formula  symmetry  case  functional  remark  result
SiO2/Si(111) stack  -  O atom (bonded to 2 Si at 1.60 to 1.65 Å with an angle of 151°; 3.9 Å from the defect's centre; 0.9 Å into the amorphous SiO2 from the interface) at a Si dangling bond (backed by three Si, a centre of the Pb family) (charge 0; spin moment 1 μB; 0.8 Å into the Si from the interface) in a stack  HSE06 ΔSCF  atoms' shifts narrowly missed their lab check; one small model of the interface; the mean of any spin-split line  O 1s BE shift vs. the same atom without the defect -0.01 eV
Ru(cyclo[CH2CHCHCHCHCH])(CO)3 adsorbed on Ru(10-15)  -  -  rev-vdW-DF2  -  shortest bond from adsorbate Ru to surface Ru 2.55 Å; shortest adsorbate-to-substrate C–Ru bond distance 1.95 Å; shortest adsorbate-to-substrate O–Ru bond distance 2.28 Å; longest carbon-carbon bond length in the adsorbate 1.52 Å; max. Ru-C bond length (adsorbate) 2.22 Å; max. C-O bond length (adsorbate) 1.23 Å
ZnS  No. 216  extrinsic stacking fault on (111), periodic images 50 Å apart  HSE06 on r²SCAN geometries  -  theoretical bandgap of the fault-free crystal 3.376 eV
amorphous SiO2 with one OH group per six Si atoms (Si36O75H6 model)  -  reaction Si-OH + HCl → Si-Cl + H2O of one molecule with one Si-OH bond, at one 1.62 Å bond picked as typical, with the attacked Si bonded to 4 O, and the leaving O to 1 H and 1 Si at an angle of 122° to the bond, with the molecule beside it, before it reacts  r²SCAN+rVV10  the glass is a bond-switching model  partial charge of the attacked silicon from Bader analysis 3.26 e; net Bader charge on the departing O -1.48 e; Bader charge on the Cl atom of the molecule -0.36 e; transferred-H Bader charge 0.36 e
Mo_Te in free-standing monolayer 2H-MoTe2  -  -  rev-vdW-DF2  -  lowest-energy charge state for a mid-gap Fermi level 0.00 e
H-elimination step cyclo[C(CCH)CHCH(O)CHCHCH]* → cyclo[C(CC)CHCH(O)CHCHCH]* + H* on an Mo(111) slab  -  -  rev-vdW-DF2  -  carbon-hydrogen distance in the activated complex (bond being broken) 1.44 Å; ν_imag of the transition state (magnitude, slab frozen) 896 cm⁻¹; total net Bader charge of the adsorbed species in the TS geometry -2.77 e; zero-point energy contribution to the forward activation barrier -0.15 eV
amorphous HfO2 with 6.7 OH per 100 Å² of surface  -  tetrakis(tert-butoxo)hafnium adsorbed on a full inhibitor layer of butylphosphonic acid (bound by BuPO3H2 + OH* → PC4H10O3* + H2O; 3.3 per nm²), simulation cell cross-section 1.19 nm²  transition-state theory on optB88-vdW//r²SCAN+rVV10  not checked against measurements; crowded by its periodic images; one patch of a glass that a learned potential made; with estimated vibrations  molecular desorption activation energy from the local Arrhenius slope at 250 °C 1.29 eV; log10[k_des,mol (s⁻¹)] at 150 °C 5.5; log10[k_des,mol (s⁻¹)] at 250 °C 8.4; log10[k_des,mol (s⁻¹)] at 350 °C 10.4
H-elimination step cyclo[CCH2CH2CHCHCH2CH2CH]* → cyclo[CCH2CH2CCHCH2CH2CH]* + H* on an Ir(211) slab  -  -  harmonic transition-state theory on r²SCAN+rVV10//rev-vdW-DF2  the same calculation in rev-vdW-DF2 missed its lab check on barriers  log₁₀ of the forward rate constant k_f (s⁻¹) at 200 °C 10.2; log₁₀ of the forward rate constant k_f (s⁻¹) at 300 °C 10.7; log₁₀ of the forward rate constant k_f (s⁻¹) at 400 °C 11.0; log10 k_b (s⁻¹ per site, unit coverages) at 300 °C 6.9
polar orthorhombic (Pca21) ZrO2 with Ca on 3.12% of the cation sites and compensating vacancies on 1.56% of the O sites  -  (001) growth plane, -2% biaxial strain, disorder represented by a single quasi-random Zr31CaO63 supercell  HSE06 on r²SCAN+rVV10 geometries  not checked against measurements  theoretical E_g (counting any defect levels) 5.1 eV
F_O in amorphous In-Zn oxide (In:Zn = 1:1)  -  O site with initial bond lengths O–Zn = 1.93, 1.95, 2.18 Å and O–In = 2.05 Å  HISS  a learned potential made the glass; not checked against measurements; one site in one model; includes a lasting rearrangement of the glass  (+/-) charge transition level below the CBM -2.15 eV
epsilon-CoSi  -  Mg(Co) defect  r2SCAN  not checked against measurements  trace of the relaxation volume tensor 8.6 Å3; slope of the defect formation energy versus biaxial strain in the (001) plane (tensile positive) -163 meV/%; dE_f/dε (uniaxial stress ∥ [100], tensile ε > 0) -59 meV/%
F at the Σ5 (210)[001] symmetric tilt grain boundary in fcc Cu  -  substituting for Cu, 1.17 solute atoms per nm²  PBEsol + Landauer transport  the same calculation in r2SCAN missed its lab check on pure metals' clean boundaries; may not be converged  increase in resistance-area product over the clean boundary 0.109 fΩ m²; specific resistance 0.249 fΩ m²; average electron reflection coefficient 22.4 %; Landauer conductance per unit area 0.9000 ×10¹⁵ S/m²
N_O in amorphous In-Zn oxide (In:Zn = 1:2)  -  O site, d(O–Zn) = 1.95, 2.03 Å and d(O–In) = 2.12, 2.51 Å in the defect-free cell, E_F = E_CBM, chemical potentials from ½N2 and ½O2  HISS  a learned potential made the glass; not checked against measurements, and a related check on crystals missed; a single hole may be bound too weakly; one site in one model  defect formation energy E^f[X^q] for q = 0 4.73 eV
BaF2(111)  -  reaction Ba* + 2 F* + CH4(g) → Ba vacancy + BaF(CH3)(g) + HF(g) at a top Ba atom (originally bonded to 7 F), 1.48 nm^2 surface supercell  ωB97M-V//r²SCAN+rVV10  r2SCAN+rVV10 missed its lab check on which materials etch  total reaction energy per atom removed 9.06 eV
the reaction Al(CH3)Cl* → Al(CH3)* + Cl* on Al-terminated γ-TiAl(110)  -  -  harmonic transition-state theory on RPBE//rev-vdW-DF2  -  log₁₀ of the forward rate constant k_f (s⁻¹) at 200 °C 11.0; log₁₀ of the forward rate constant k_f (s⁻¹) at 300 °C 11.3; log₁₀ of the forward rate constant k_f (s⁻¹) at 400 °C 11.6; log10 k_b (s⁻¹ per site, unit coverages) at 300 °C 11.9
In-Ga-O in the amorphous phase (In:Ga at. ratio 1:1)  -  Ga atom (bonded to 4 O; 3.56 Å from the defect) at interstitial H (charge -1; as a hydroxyl; nearest metals In at 2.7 Å, In at 2.7 Å, Ga at 2.9 Å, In at 3.0 Å and In at 3.0 Å)  LAK on r²SCAN geometries  such values missed their lab check; a learned potential made the glass; metals trap two of the electrons, and in HSE06 such forms are almost never as stable as charge +1  C_Q(⁷¹Ga) -15.4 MHz
Ca-doped antipolar orthorhombic Pbca Hf0.5Zr0.5O2 with 3.12% Ca on the cation sites and 1.56% charge-compensating O vacancies on the O sites  -  in-plane cell vectors of the polar phase's (111) plane scaled by -1% biaxial strain, own orientation of lowest energy, one special quasi-random Zr16Hf15CaO63 cell  LDA  not checked against measurements  shortest cell edge in the pseudocubic setting 4.964 Å; intermediate pseudocubic lattice parameter 5.022 Å; long-axis lattice parameter of the pseudocubic cell 5.182 Å
gas-phase dissociative ionization e⁻ + LaCl3(SMe2) → LaCl3⁺ + Me2S + 2 e⁻  -  -  PBE0-D3(BJ)//ωB97X-D3(BJ)  not checked against measurements  thermochemical threshold E_th(0 K) 11.06 eV
Pt2CuIn  No. 123  orientation-averaged, single crystal, diffuse surface scattering (p = 0)  r²SCAN + a Boltzmann size-effect model  not checked against measurements; its bulk resistivity comes from a calculation that missed its lab check  film resistivity ρ at t = 5 nm, T = 295 K 22.0 μΩ·cm; film resistivity ρ at t = 10 nm, T = 295 K 15.3 μΩ·cm; film resistivity ρ at t = 20 nm, T = 295 K 11.6 μΩ·cm; film resistivity ρ at t = 50 nm, T = 295 K 9.16 μΩ·cm
reaction TiBr4* + Si* → TiBr3* + SiBr* on Si-terminated C49-TiSi2(021) (axes a < c < b)  -  -  r²SCAN+rVV10//rev-vdW-DF2  this method puts whole depositions too far uphill; the surface itself rearranges  ΔE_rxn (species adsorbed separately) -1.47 eV
non-crystalline Ga2O3  -  Ga atom (with a share of the trapped electrons; neighbours O at 1.95, 1.97, 1.98 and 2.21 Å; nearest metal Ga at 2.51 Å; 3.36 Å from the defect) at interstitial H (charge -1; as a hydroxyl; nearest metals Ga at 2.4 Å, Ga at 2.6 Å, Ga at 2.7 Å, Ga at 2.8 Å and Ga at 2.9 Å)  HSE06 on r²SCAN geometries  such values missed their lab check; a learned potential made the glass; metals trap two of the electrons, and in HSE06 such forms are almost never as stable as charge +1; includes a lasting rearrangement of the glass  C_Q(⁷¹Ga) -18.5 MHz; η_Q 0.37
gaseous C2F3Cl  -  name: chlorotrifluoroethylene  ωB97X-D3(BJ)  -  shortest C–F bond distance 1.314 Å; length of the longest C–F bond 1.332 Å; interatomic distance d(C-C) 1.323 Å; C-Cl bond distance 1.698 Å
interstitial C at the coincidence interface of Si-terminated CoSi2(111) with bcc Ta(110)  -  1 solute per 1.22 nm², 5:8 surface unit cell match, twist angle 24.7°, Ta strain 0.5% and -1.5%  r2SCAN  this method missed its lab check; an idealized interface, with no sites tried inside the Ta; the conductor would break within itself first  Rice-Wang change in cleavage work per impurity atom (negative when embrittling), impurity left on the Ta side of the cleaved interface -0.75 eV; W_sep(segregated) − W_sep(clean), solute on the Ta free surface -0.10 J/m²
an isolated pair of neutral Ne and Mn atoms  -  lowest electronic state found, relative to the separate atoms  scalar-relativistic MP2  not checked against measurements  potential energy of interaction with the atoms 2.6 Å apart 0.252 eV; potential energy of interaction with the atoms 2.8 Å apart 0.153 eV; potential energy of interaction with the atoms 3 Å apart 0.090 eV; potential energy of interaction with the atoms 3.25 Å apart 0.043 eV
gas-phase reaction HfCl4 + HOSiH2OSiH2OH → Hf(OSiH2OSiH2OH)Cl3 + HCl  -  second reactant: a molecular model of a pair of neighbouring silanols; surface modeled: silica  CCSD(T)//ωB97X-D3(BJ)  not checked against measurements; the new group bends back onto the metal, which a surface may not allow  ΔH_r(T = 298 K) -62.1 kJ mol⁻¹
amorphous mixed oxide of indium, gallium and zinc in the atomic proportions 3:1:2  -  Zn atom (bonded to 4 O; 3.58 Å from the defect) at interstitial H (charge +1; as a hydroxyl; nearest metals In at 2.4 Å, In at 2.6 Å, In at 2.8 Å, In at 2.9 Å and In at 3.4 Å)  HSE06 on r²SCAN geometries  such values missed their lab check; a learned potential made the glass  ⁶⁷Zn C_Q 35.0 MHz
rutile TiO2 with 2 Al for Ti and 1 O vacancy in 8 formula units  -  lowest arrangement found, (101) film at +2% biaxial strain, space group P1, the ideal rutile cell's axes  r²SCAN+rVV10  this method missed its lab check; the cell is polar, so this may be a frozen ferroelectric's response; r2SCAN+rVV10 missed a lab check of how strain shifts anatase's soft mode; undoped rutile TiO2 comes out much too soft  ω_soft (E ∥ a) 250 cm⁻¹; soft-mode frequency ω_s in the b direction 253 cm⁻¹; soft phonon frequency for polarization along c 131 cm⁻¹; relative weight of the soft mode in the phonon part of the permittivity (E ∥ a) 0.11; relative weight of the soft mode in the phonon part of the permittivity (E ∥ b) 0.24; fractional soft-mode contribution to ε_ion along c 0.58
Al3Sc  No. 221  free-standing 3.07 nm thick (111) film, 13 atomic layers thick, top surface covered by an ordered nitrogen overlayer at 3.5 atoms nm⁻², T = 300 K, current ∥ [1-21]  PBEsol on rescaled r²SCAN geometries  not checked against measurements  Sharvin conductance per unit width with E_F shifted by -0.2 eV 14.4 G₀/nm; Sharvin conductance per unit width with E_F shifted by -0.1 eV 14.0 G₀/nm; Sharvin conductance per unit width with E_F shifted by +0.1 eV 13.3 G₀/nm; Sharvin conductance per unit width with E_F shifted by +0.2 eV 13.5 G₀/nm
amorphous SiO2 with 4.1 OH per 100 Å² of surface  -  HfI4 adsorbed on a full inhibitor layer of acetic acid (bound by AcOH + OH* → C2H3O2* + H2O; 3.4 per nm²), less one molecule per cell,, simulation cell cross-section 1.45 nm²  transition-state theory on r²SCAN+rVV10  not checked against measurements; one patch of a glass that a learned potential made; the slab has a lower form; with estimated vibrations  molecular desorption activation energy from the local Arrhenius slope at 250 °C 1.43 eV; log₁₀ of the Arrhenius prefactor for desorption of the intact molecule, in s⁻¹, at 250 °C 18.2; log10[k_des,mol (s⁻¹)] at 150 °C 1.2; log10[k_des,mol (s⁻¹)] at 250 °C 4.4; log10[k_des,mol (s⁻¹)] at 350 °C 6.6
Pd2Si  P-62m  0.2 at.% excess Si  RPBE + transition-state theory with r²SCAN vibrations  the same calculation in r2SCAN missed its lab check on diffusion in compounds; the vibrations may not be converged with the k-points; a lower path may exist; the crystal distorts easily, so it may depend on the cell; may be far off, as the crystal is nearly unstable  log10 D of whole formula units (D in cm²/s, net transport, not tracer) at 100 °C, perpendicular to the c axis -29.9; log10 D of whole formula units (D in cm²/s, net transport, not tracer) at 300 °C, perpendicular to the c axis -19.9; log10 D of whole formula units (D in cm²/s, net transport, not tracer) at 400 °C, perpendicular to the c axis -17.1
amorphous mixed oxide of indium, gallium and zinc in the atomic proportions 4:1:1  -  O atom (neighbours Zn at 1.99 Å (which has 4 O), Ga at 2.10 Å (6 O), In at 2.16 Å (6 O), In at 2.23 Å (5 O)), no defects, quench #4, broadening = 1 eV, energy calibrated to expt. ZnO peak  r²SCAN with half a core hole  not checked against measurements; a learned potential made the glass  O K-edge absorption intensity at the top of peak 1 of 2 (as a cross section) 1.09 Mb; oxygen K-edge photoabsorption cross section at peak 2 of 2 0.92 Mb
otherwise H-covered 4H-SiC(0001) with bilayer steps  -  reaction GeH4(g) → GeH3* + H* (dissociative adsorption; GeH3 goes to the C atom and H to the Si atom) at an atom of a step's edge and a top atom bonded to it (bare C and bare Si), 2.62 nm² cell  RPBE//r²SCAN+rVV10  not checked against measurements  adsorption energy of the reactant before it reacts (negative values mean binding) -0.03 eV; overall reaction energy, from the separated reactants to the product -1.59 eV; reaction energy relative to the separated reactants, product at the best site found -2.42 eV